Q: What does r2SCAN meta-GGA give for Li4Mn3ZnO8 [C2/m]?
A: The highest spin moment of any atom is 3.730 μB.

Q: What does r2SCAN meta-GGA give for Mo6 S8 Sb1 [#148] (+1.5% (0001) biaxial strain)?
A: The D(E) averaged from about 0.4 eV below to about 0.4 eV above EF is 0.384 states/eV per atom, the strain energy Es is 3.351 meV/atom and the mean in-plane normal stress in the tension-positive convention is 1.846 GPa.

Task: estimate the PET-MAD-S 1.6 (machine-learned potential) result for As1 Nb1 P1 Ta1 [#44] (-1.5% uniaxial strain parallel to [100]).
Answer: strain energy Es 2.696 meV/atom and σ_uniaxial (tensile > 0) -3.462 GPa

Q: What does SevenNet-l3i5 (machine-learned potential) give for Cu1 Ir1 [#166]?
A: The bulk modulus is 244 GPa.

Q: What does DFT (PBE) give for K2BaSi4 [Ima2] (+0.8% uniaxial strain along [010])?
A: The V/N is 30.9 Å^3/atom.

Task: estimate the Stillinger-Weber (force field) result for Cd1 Hg1 S1 Te1 [#160] (-3% (0001) biaxial strain) (remark: without LO-TO splitting).
Answer: highest optical phonon frequency at Γ 342 1/cm

Q: What does MACE-MPA-0 (machine-learned potential) give for La1 Lu1 O3 [#156]?
A: The C11 is 169.3 GPa, the C12 is 150.2 GPa, the C13 is 74.79 GPa, the C33 is 147.2 GPa and the C44 is 49.54 GPa.

Q: What does EAM (force field) give for Ag1 Au1 Mg6 [#123] (remark: without LO-TO splitting)?
A: The highest optical phonon frequency at Γ is 293 1/cm.

Q: What does DFT (PBE) give for B2 Fe2 Ni1 Ru1 [#42]?
A: The ΔEf is -0.18 eV atom⁻¹.

Q: What does r2SCAN meta-GGA give for Ge2 Si1 W1 [#115]?
A: The V/N is 22.4 Å^3/atom.

Task: estimate the DFT (PBEsol) result for an ultrathin sheet of Ge1 Se2 Sn1 (both in-plane lattice constants changed by +4%) (remark: doubtful).
Answer: ionization potential 5.06 eV

Task: estimate the DFT (PBEsol) result for FePtCo6 [P4/mmm] (+5.4% shear strain between [001] and [100]).
Answer: magnetic moment 1.60 μB per atom

Task: estimate the DFT (PBEsol) result for VMo3C2 [Pc] (+1% biaxial strain in the (001) plane).
Answer: lattice parameter a 4.697 Å, b lattice parameter 6.006 Å, length of lattice vector c 5.090 Å, ρ_calc 8.392 g/cc, mean nearest-neighbour distance 2.053 Å and min. Mo–1NN distance 2.072 Å

Task: estimate the MACE-MPA-0 (machine-learned potential) result for Pb1 Se2 Te2 Zn3 [#6].
Answer: minimum optical phonon frequency ω_min at the Γ point (imaginary modes negative) 15.32 1/cm

Task: estimate the DFT (PBEsol) result for Au3 In2 Sb5 [#160] (remark: doubtful).
Answer: V/N 30.7 Å^3/atom

Q: What does DFT (PBEsol) give for GaAlO3 [R3c] (+1.5% uniaxial strain along [0001])?
A: The V/N is 9.2 Å^3/atom.

Q: What does PBE+D3(BJ) give for In4S3Te3 [Cm] (-1% biaxial strain in the (100) plane)?
A: The V/N is 26.5 Å^3/atom.

Q: What does DFT (PBEsol) give for CaTi2S4 [Fd-3m] (remark: doubtful)?
A: The D(E) averaged from about 0.4 eV below to about 0.4 eV above EF is 0.757 states/eV per atom and the spin polarization near the Fermi level is 69.10 %.

Task: estimate the r2SCAN meta-GGA result for Cd2 Se1 Te1 [#160] (remark: without LO-TO splitting).
Answer: highest optical phonon frequency at Γ 174 1/cm

Q: What does DFT (PBEsol) give for Pd3Nb2Se8 [Pbam] (-2.4% uniaxial strain along [100])?
A: The V/N is 21.6 Å^3/atom.

Q: What does DFT (PBEsol) give for Ga1 P6 Sb1 [#160] (-2% (0001) biaxial strain)?
A: The ε⊥ (normal to the (0001) plane) is 2.913 %.

Task: estimate the DFT (PBEsol) result for an ultrathin sheet of S3 Sb2.
Answer: CBM effective mass 0.20 m₀

Task: estimate the HSE06+D3(BJ) result for Hg2 Mg2 S1 Se1 Te2 [#25].
Answer: calculated smallest direct gap 1.331 eV

Q: What does PET-OMat-S (machine-learned potential) give for B2 Hf1 Ti1 [#26] (remark: without LO-TO splitting)?
A: The highest optical phonon frequency at Γ is 723 1/cm.